[rSCAN] In7 N3 Sb4 in R3, no. 146: density of states within about 0.4 eV of the Fermi level = 0.209 states/eV per atom
[PBEsol] ZnAs2 in P-3m1 (remark: doubtful): density of states within about 0.4 eV of the Fermi level = 0.386 states/eV per atom
[HSE12s] Ga1 Nb1 Zr1 in I4/mmm, no. 139: density of states within about 0.4 eV of the Fermi level = 0.668 states/eV per atom
[r2SCAN] Ce2 Co3 Fe1 P4 in C222, no. 21 (remark: doubtful): density of states within about 0.4 eV of the Fermi level = 0.720 states/eV per atom, spin polarisation near the Fermi level = -33.01 %, largest spin moment on one atom = 1.611 μB, energy of mixing from CeFe2P2 and CeCo2P2 in the I4/mmm structure = -5.213 meV/atom
[PBEsol] F6 Nb1 V1 in I4/mmm, no. 139: density of states within about 0.4 eV of the Fermi level = 0.522 states/eV per atom, shear modulus (Hill average) = 35.26 GPa, Young's modulus (Hill average) = 94.44 GPa, largest spin moment on one atom = 1.983 μB, Poisson's ratio (Hill average) = 0.339
[rVV10] Cl3 F3 O2 W2 in Pm, no. 6: density of states within about 0.4 eV of the Fermi level = 0.621 states/eV per atom, shear modulus (Hill average) = 22.09 GPa, Young's modulus (Hill average) = 55.85 GPa, highest zone-centre vibration of the computed cell = 795.9 cm⁻¹, Poisson's ratio (Hill average) = 0.264
[PBEsol] Cd1 Cu3 O6 Zn2 in P3m1, no. 156: density of states within about 0.4 eV of the Fermi level = 0.681 states/eV per atom, largest spin moment on one atom = 0.000 μB
[PBEsol+SOC] Ag1 Cu2 Ni3 O6 in C2/m, no. 12: density of states within about 0.4 eV of the Fermi level = 0.465 states/eV per atom, largest spin moment on one atom = 1.210 μB, largest orbital moment on one atom, in size = 0.102 μB
[LDA (VWN)] Cr3 V1 in Fm-3m, no. 225: density of states within about 0.4 eV of the Fermi level = 0.621 states/eV per atom
[BEEF-vdW] TiSe (titanium monoselenide) in Pnma, no. 62: density of states within about 0.4 eV of the Fermi level = 0.665 states/eV per atom
[r2SCAN] As3 Cu1 Pb2 in Cc, no. 9, (010) plane strained biaxially by -1.5%: density of states within about 0.4 eV of the Fermi level = 0.216 states/eV per atom, energy relative to the unstrained cell = 3.885 meV/atom, mean in-plane stress, positive in tension = -1.496 GPa
[PBEsol] GaAl5N3As3 in P3m1: density of states within about 0.4 eV of the Fermi level = 0.122 states/eV per atom, shear modulus (Hill average) = 45.57 GPa, Young's modulus (Hill average) = 119.1 GPa, elastic constant C11 = 157.5 GPa, elastic constant C12 = 66.84 GPa, elastic constant C13 = 72.16 GPa
[r2SCAN] Al2 Nb1 Rh1 Ru2 in P2/m, no. 10: density of states within about 0.4 eV of the Fermi level = 0.214 states/eV per atom, highest zone-centre vibration of the computed cell = 338.4 cm⁻¹
[LDA+SOC] Ir2 O8 Ru1 V1 in Immm, no. 71: density of states within about 0.4 eV of the Fermi level = 0.551 states/eV per atom, largest spin moment on one atom = 0.551 μB, largest orbital moment on one atom, in size = 0.028 μB
[PBEsol] Ba3CaFe2Se9 in P3m1 (remark: not the ground state): density of states within about 0.4 eV of the Fermi level = 0.705 states/eV per atom, largest spin moment on one atom = 2.740 μB
[HSE06] SnTe (tin(II) telluride) in P63/mmc, no. 194: density of states within about 0.4 eV of the Fermi level = 0.157 states/eV per atom, highest zone-centre vibration of the computed cell = 135.6 cm⁻¹
[LDA] Al6 Co1 Ir2 Nb1 Ti2 in Amm2, no. 38: density of states within about 0.4 eV of the Fermi level = 0.520 states/eV per atom
[r²SCAN+rVV10] Mo3 Se2 Te6 Ti1 in P3m1, no. 156, uniaxially strained by +1% along [1-100]: density of states within about 0.4 eV of the Fermi level = 0.234 states/eV per atom, energy relative to the unstrained cell = 0.876 meV/atom, uniaxial stress, positive in tension = 1.143 GPa
[PBEsol] Nb1 Pt1 Si1 in Pnma, no. 62, in the HfPtSi lattice: density of states within about 0.4 eV of the Fermi level = 0.599 states/eV per atom
[PBEsol] Ru3Zn2Ge in P2/m: density of states within about 0.4 eV of the Fermi level = 1.007 states/eV per atom, highest zone-centre vibration of the computed cell = 281.9 cm⁻¹
[HISS] ScSi2 (scandium disilicide) in P21/m, no. 11: density of states within about 0.4 eV of the Fermi level = 0.304 states/eV per atom
[TASK] Re1 S1 Se3 W1 in Pmn21, no. 31: density of states within about 0.4 eV of the Fermi level = 0.357 states/eV per atom
[optB86b-vdW+SOC] Au8 Mn1 Ni1 Sc2 in I4/mmm, no. 139: density of states within about 0.4 eV of the Fermi level = 0.545 states/eV per atom, largest spin moment on one atom = 3.822 μB, largest orbital moment on one atom, in size = 0.010 μB
[LDA] S1 Se1 V1 in P3m1, no. 156, in the HfSSe lattice: density of states within about 0.4 eV of the Fermi level = 0.757 states/eV per atom, spin polarisation near the Fermi level = -8.81 %, largest spin moment on one atom = 1.071 μB